[DFT-PBEsol] Cs5Nb2S4Cl9 in No. 71: computed largest gap near E_F = 1.635 eV, computed energy separation between the highest filled and lowest empty states = 1.635 eV
[MACE-MPA-0 (machine-learned potential)] Ba2HfOS3(010) surface in No. 71, film thickness 10.0 Å: surface energy per unit area = 0.5 J/m²
[DFT-HSE06] RuB in P63/mmc, (10-10) surface, 7.4 Å film (remark: doubtful: it includes the strain energy of another functional's geometry): surface energy per unit area = 2.4 J/m²
[DFT-PBEsol] Rb2NiF5 in No. 123, neutral missing rubidium atom, 32 atoms per supercell: density of states within about 0.4 eV of the Fermi energy = 0.162 states/eV per atom